Simulation summary

We ran r2SCAN ΔSCF on r2SCAN+rVV10 geometries on a C atom (in C7H11HfN; bonded to 3 H and N; one of 2 alike) of the adsorbed product of the step O-H* + O-Hf(C5H5)(NMe2)2* → (O)2Hf(C5H5)(NMe2)* + HNMe2 (earlier: HfCp(NMe2)3 binds at O-H and loses NMe2 as HNMe2) on SiO2 (amorphous, 4.1 surface OH per nm²) (θ = 0.69 nm⁻²) (remark: not checked against measurements; one small patch, and a learned potential made the glass; the surface is metastable, as it has a lower form; the product may have lower forms) and found that its ΔBE(C 1s) vs. C bonded to 3 H and 1 N in HfCp(NMe2)3(g) is 0.49 eV, its initial-state term of the carbon 1s core-level shift (CLS), taking carbon bonded to 3 H and N in an isolated (C₅H₅)Hf[N(CH₃)₂]₃ molecule as zero is 0.93 eV and its C 1s binding energy shift due to final-state effects (reference: C attached to 3 H and one N in an isolated CpHf(NMe2)3 molecule) is -0.44 eV.
When tetrakis(dimethylamido)zirconium adsorbed on clean Co(0001) surface (supercell area of 0.84 nm²) is calculated with transition-state theory on rev-vdW-DF2//r2SCAN+rVV10 (remark: this method missed its lab check on desorption; crowded by its periodic images), the activation energy for molecular desorption from the Arrhenius equation at 250 °C is 2.29 eV, the log10(k_des/s⁻¹) for molecular desorption at 150 °C is -4.3, the log10(k_des/s⁻¹) for molecular desorption at 250 °C is 1.0, the log10(k_des/s⁻¹) for molecular desorption at 350 °C is 4.5 and the log10(k_des/s⁻¹) for molecular desorption at 450 °C is 7.0.
We ran ωB97M-V//ωB97X-D3(BJ) on the gas-phase dissociative ionization e⁻ + RuMe(CO) → RuMe + CO⁺ + 2 e⁻ (remark: not checked against measurements) and found that its thermochemical threshold at 0 K is 16.06 eV.
We ran transition-state theory on optB88-vdW//r2SCAN+rVV10 on tetrakis(dimethylamido)hafnium adsorbed on a full inhibitor layer of butylphosphonic acid (bound by BuPO3H2 + OH* → PC4H10O3* + H2O; 5.4 per nm²) on a-Al2O3 with an OH site density of 7.2 sites/nm² (supercell area 1.11 nm², p_gas = 10 Pa) (remark: not checked against measurements; one patch of a glass that a learned potential made; the reference layer relaxed to a lower form; the slab has a lower form; with estimated vibrations) and found that its log₁₀ of the equilibrium fractional surface coverage of the undissociated molecule at 250 °C, reactions excluded is -7.1.
We ran RPBE//r2SCAN+rVV10 on the reaction acetone → C3H6O* (in which its C bonds to the surface's N) on bare TiN(100) (1.16 nm² cell) (remark: r2SCAN+rVV10 missed its lab check on barriers) and found that its activation barrier from the adsorbed state is 0.81 eV and its TS energy relative to separated reactants is 0.82 eV.
We ran HSE06 + Boltzmann transport with a constant mean free path on Ni4ZrP2 [#136] (r2SCAN-relaxed structure) (remark: the same calculation in r2SCAN missed its lab check) and found that its ordinary Hall coefficient R_0 at 295 K in a weak field parallel to a (negative for electron-like carriers) is 0.884 ×10⁻¹⁰ m³/C, its normal Hall coefficient at 295 K in a weak magnetic field parallel to c (negative for n-type conduction) is 2.34 ×10⁻¹⁰ m³/C and its directionally averaged low-field Hall coefficient R_0 at T = 295 K is 1.37 ×10⁻¹⁰ m³/C.
We ran r2SCAN+rVV10 on rev-vdW-DF2 geometries on an ordered monolayer of the amine C6H7N (R-NH2 → RNH2*, R = phenyl) on bare Ru(0001) surface (packing density 4.54 molecules/nm², 2 per supercell) (remark: not checked against measurements; not every molecule is bonded to the surface) and found that its grafting energy per molecule from the vapour onto the ungrafted surface (favourable when negative) is -1.16 eV.
When an isolated neutral O–Na atom pair (lowest-energy state found, with respect to the isolated atoms) is calculated with scalar-relativistic CCSD(T) (remark: not checked against measurements), the interaction energy at a separation of 1.4 Å is 1.487 eV, the interaction energy at a separation of 1.5 Å is -0.270 eV and the interaction energy at a separation of 1.6 Å is -1.335 eV.